[LAK ΔSCF on r²SCAN geometries] amorphous InGaZnO4, Zn atom (neighbours O at 1.89, 1.94, 1.95 and 1.99 Å; nearest metal Zn at 2.90 Å; 2.52 Å from the defect) at interstitial H (charge +1; as a hydroxyl; nearest metals In at 2.4 Å, Zn at 2.5 Å, Zn at 2.6 Å, In at 2.6 Å and Ga at 2.7 Å) (remark: not checked against measurements; a learned potential made the glass; without the cell's charged background, about 0.2 eV higher per unit of positive charge): core-level Zn 2p binding-energy shift (relative to its element's mean in the defect-free film) = 0.28 eV